the reaction N(CH3)2* → CH3NCH2* + H* on Si-terminated tetragonal MoSi2(112) by harmonic transition-state theory on r2SCAN+rVV10//rev-vdW-DF2 (remark: the same calculation in rev-vdW-DF2 missed its lab check on barriers) -> log10 of the forward rate constant in s⁻¹ (200 °C) 0.9, log10 of the forward rate constant in s⁻¹ (300 °C) 2.9, log10 of the forward rate constant in s⁻¹ (400 °C) 4.3, log10 of the backward rate constant in s⁻¹ (300 °C, per site at unit coverages) 5.4
amorphous SiO2 with 4.1×10¹⁴ OH/cm², reaction O-H* + RuO4 → O-RuO3(OH)* at a full inhibitor layer of acetic acid (bound by AcOH + OH* → C2H3O2* + H2O; 3.4 per nm²), cell footprint 1.45 nm² by optB88-vdW//r2SCAN+rVV10 (remark: not checked against measurements; one patch of a glass that a learned potential made; the slab has a lower form) -> transition-state energy (relative to the separated reactants) 1.19 eV, activation barrier (from the adsorbed state) 1.82 eV, shift of the transition-state energy by the inhibitor (inhibited less uninhibited surface, each at its best site) 0.66 eV, reaction energy (from the separated reactants to the adsorbed products) 1.03 eV
clean Co(0001) surface, reaction Ru(C6H6)(chd) → Ru(chd)* + C6H6* (Ru(C6H6)(chd) = (benzene)(1,3-cyclohexadiene)ruthenium), cell footprint 0.84 nm² by RPBE//r2SCAN+rVV10 (remark: r2SCAN+rVV10 missed its lab check on barriers; a higher saddle may lie on the way; crowded by its periodic images; the adsorbed molecule has a nearly broken bond; the saddle may be that of another motion) -> activation barrier (from the adsorbed state) 0.49 eV
H2 adsorbed on Mo(110) precovered with 2.3 PhEt per nm², 1.75 nm² cell, PhEt: ethylbenzene by RPBE//rev-vdW-DF2 (remark: the same calculation in rev-vdW-DF2 missed its lab check on clean surfaces; it may split as it lands) -> adsorption energy (negative if bound) -0.20 eV
the aqueous cleavage of the Si-O bond of Si(CH3)(OH)2-OSiH3 (a cluster model of a low-k organosilicate) by water (helped by H3PO4), 3 further explicit waters, etchant at 1 mol/L, associative path by LC-ωPBE-D3(BJ)/SMD//B3LYP-D4 (remark: this method missed its lab check) -> Gibbs energy of the reactant complex relative to the separated reactants (25 °C) 16.3 kJ/mol, Gibbs energy of the first transition state relative to the separated reactants (Si-O forms, 25 °C) 81.4 kJ/mol, Gibbs energy of the intermediate relative to the separated reactants (adduct, 25 °C) 77.8 kJ/mol, Gibbs energy of the second transition state relative to the separated reactants (Si-O breaks and 2 H transfers, 25 °C) 91.1 kJ/mol, Gibbs energy of the product complex relative to the separated reactants (25 °C) 39.9 kJ/mol
gas-phase dissociation MoCp2Br → MoCpBr + Cp by PBE0-D3(BJ)//ωB97X-D3(BJ) (remark: not checked against measurements) -> bond dissociation energy at 0 K 3.57 eV
LaPd (space group Cmcm), r2SCAN structure, axes a < c < b by r2SCAN + Boltzmann transport with a constant relaxation time (remark: this method missed its lab check on Hall coefficients for a constant mean free path) -> ordinary weak-field Hall coefficient at 295 K (negative if electron-like) (field along a) -1.52 ×10⁻¹⁰ m³/C, ordinary weak-field Hall coefficient at 295 K (negative if electron-like) (field along b) 0.579 ×10⁻¹⁰ m³/C, ordinary weak-field Hall coefficient at 295 K (negative if electron-like) (field along c) -0.403 ×10⁻¹⁰ m³/C, ordinary weak-field Hall coefficient at 295 K (negative if electron-like) (averaged over directions) -0.448 ×10⁻¹⁰ m³/C
bare CoSi2(111) slab whose topmost trilayer is Si–Co–Si, surface Si atom (bonded to 3 Co and 3 Si, and to N of the adsorbate; 0.1 Å below the adsorbate-free surface's top heavy atom) beside intact adsorbed MeNH2, θ = 0.91 nm⁻² by r2SCAN+rVV10 -> shortest bond length Si-Co 2.27 Å, longest bond length Si-Co 2.29 Å, shortest bond length Si-Si 2.56 Å, longest bond length Si-Si 2.58 Å, bond length Si-N (to the adsorbate) 1.94 Å
gas-phase reaction MgCp2 + HF → MgCpF + CpH by transition-state theory on PBE0-D3(BJ) (remark: not checked against measurements; the saddle lies below the separated products; the reactants first form a complex; the barrier from the reactants' complex may be much higher) -> log10 of the rate per molecule in s⁻¹ under 100 Pa of the co-reactant (200 °C) 6.6, log10 of the rate per molecule in s⁻¹ under 100 Pa of the co-reactant (300 °C) 6.0, log10 of the rate per molecule in s⁻¹ under 100 Pa of the co-reactant (400 °C) 5.6
2H-tungsten diselenide, Ir dopant on a W site (IrW) by DD-RSH-CAM (remark: a further charge may be stable) -> highest stable charge 1 e
zincite (zinc(II) oxide), H at an interstitial site next to a vacant O site (H_i–Va_O), total spin moment of 0 μB in the +3 charge state and 1 μB in the +2 charge state, with a metastable structure in the +3 charge state by r2SCAN (remark: one charge is never the lowest (negative U); the pair isn't bound at some charges) -> mass-weighted displacement ΔQ between the charge states (+3/+2) 7.73 amu^½ Å, largest displacement of an atom between the charge states (+3/+2) 0.72 Å
clean Al(111) surface, Zn atom (bonded to 2 C, and to 2 Al of the surface) of intact adsorbed ZnEt2, θ = 0.91 nm⁻² by r2SCAN ΔSCF on r2SCAN+rVV10 geometries (remark: not checked against measurements; at best metastable, as a reacted form is lower) -> core-level Zn 2p3/2 binding-energy shift (relative to Zn bonded to 2 C in gaseous ZnEt2, after adding the adsorbate-free surface's work function) -3.07 eV, initial-state part of the Zn 2p3/2 shift (relative to Zn bonded to 2 C in gaseous ZnEt2, after adding the adsorbate-free surface's work function) 0.40 eV, final-state (screening) part of the Zn 2p3/2 shift (relative to Zn bonded to 2 C in gaseous ZnEt2, after adding the adsorbate-free surface's work function) -3.47 eV
gas-phase reaction [SiH2]2 → 2 SiH2 by a collision-limit estimate on r2SCAN-D4//PBE0-D3(BJ) (remark: not checked against measurements) -> log10 of an upper bound on the high-pressure rate constant in s⁻¹ (200 °C) -15.4, log10 of an upper bound on the high-pressure rate constant in s⁻¹ (300 °C) -9.8, log10 of an upper bound on the high-pressure rate constant in s⁻¹ (400 °C) -5.9
tungsten disilicide (space group I4/mmm), Ni dopant on a W site (NiW) by PBEsol + defect scattering theory (remark: not checked against measurements; only the initial slope, as a whole at.% may add far less) -> residual resistivity in the dilute limit (averaged over directions) 74.6 μΩ cm per at.%
a-InGaZnO4 (low density, 5.24 g/cc), O atom (bonded to 1 In and 2 Ga; 3.54 Å from the defect) at an O vacancy holding one H (charge +1; as H on metal; the missing O was bonded to 2 In, 1 Ga and 1 Zn; nearest metals Ga at 1.8 Å, Zn at 2.0 Å, In at 2.5 Å, In at 3.1 Å and In at 3.7 Å) by HSE06 on r2SCAN geometries (remark: such values missed their lab check; a learned potential made the glass) -> quadrupole coupling C_Q of ¹⁷O 5.64 MHz
an extra Ca atom in amorphous sp²-bonded BN, charge 0, mean over cells by r2SCAN (remark: the glass is a bond-switching model) -> Bader charge of Ca (at the transition state of migration) 1.50 e, net spin moment (at the transition state of migration) 0 μB, distance from Ca to its nearest atom (at the transition state of migration) 2.32 Å, strain energy of the glass (at the transition state of migration) 2.52 eV